{"formula": "NaAlS2", "sg": "I-4m2", "xc": "hybrid DFT (HSE06)", "calculated density [g/cm3]": 2.335, "mean nearest-neighbor separation [Å]": 2.471, "lattice parameter a [Å]": 3.570, "unit-cell parameter c [Å]": 12.73, "mean distance d_avg of the 16 nearest atoms from the Na site [Å]": 3.353}
{"formula": "tetragonal MgSc₂Se₄", "sg": "I4̄2m", "xc": "DFT (r2SCAN)", "calculated density [g/cm3]": 3.456, "mean nearest-neighbor separation [Å]": 2.573, "lattice parameter a [Å]": 5.907, "unit-cell parameter c [Å]": 11.84, "mean distance d_avg of the 4 nearest atoms from the Sc site [Å]": 2.572}
{"formula": "Ti2PtAl3", "sg": "R-3m", "xc": "DFT (r2SCAN)", "calculated density [g/cm3]": 6.604, "mean nearest-neighbor separation [Å]": 2.663, "lattice parameter a [Å]": 5.148, "unit-cell parameter c [Å]": 12.22, "mean distance d_avg of the 6 nearest atoms from the Pt site [Å]": 2.521}
{"formula": "Au2Ca2BiSb", "sg": "P-4m2", "xc": "DFT (r2SCAN)", "calculated density [g/cm3]": 8.370, "mean nearest-neighbor separation [Å]": 2.949, "mean Bi–neighbor distance (4 nearest neighbors) [Å]": 2.995, "mean Sb–neighbor distance (4 nearest neighbors) [Å]": 2.925}